[HSE] K3ScCl6 (R-3), +0.8% uniaxial strain along [0001]: lattice constant a = 7.712 Å, c lattice constant = 18.23 Å, density = 1.988 g/cm^3, average nearest-neighbor distance = 2.693 Å, shortest Cl nearest-neighbour distance = 2.500 Å, maximum first-shell bond length around chlorine = 2.500 Å
[r²SCAN] AgBa2NaBr6 (R3): lattice constant a = 7.785 Å, c lattice constant = 19.91 Å, density = 4.218 g/cm^3, average nearest-neighbor distance = 2.943 Å